Calculated properties

formula & space group & case & functional & remark & result \\
\hline
A15 Mo3Al & Pm-3n & - & PBEsol & - & bulk elastic modulus 240 GPa \\
Hf$_{4}$N$_{4}$SO & Cmmm, No. 65 & - & r2SCAN & - & atomic volume 18.6 A^3/atom \\
Mg3CdSSeTe2 & Cm & - & PET-MAD-S 1.6 (machine-learned potential) & - & atomic volume 29.3 A^3/atom \\
CaSrMgMoO6 & F-43m & - & LDA & without LO-TO splitting & top zone-centre optical mode 884 cm⁻¹ \\
rock-salt CaTe & Fm-3m & -1.2% biaxial strain in the (001) plane & PBEsol & without LO-TO splitting & top zone-centre optical mode 176 cm⁻¹ \\
Zr$_{3}$PdPt$_{2}$Zn$_{3}$In$_{3}$ & Imm2, No. 44 & at 5 gigapascals & LDA & - & density of states N(E) averaged over approximately E$_{F}$ ± 0.4 eV 0.371 states/eV per atom \\
Ga2AlPSb2 & Imm2 & - & PBEsol & doubtful: the gap is so narrow that the bands may be inverted & electron effective mass m* 0.04 mₑ \\
Ca3Fe2CuO6 & C2/m & - & MS-B86bl & - & density of states N(E) averaged over approximately E$_{F}$ ± 0.4 eV 0.183 states/eV per atom; degree of spin polarisation around E$_{F}$ -26.24 %; maximum local spin moment 3.235 Bohr magnetons \\